DFT results

- LiScTe2 in R-3m, #166: r²SCAN-L electron effective mass 0.57 mₑ